Calculated properties

| compound | space group | system | theory | average DOS within approximately ±0.2 eV of the Fermi level [states/eV per atom] |
|---|---|---|---|---|
| VW₂Si₆(001) slab | Fmmm, #69 | 13.6 Å thick layer | RPBE | 0.556 |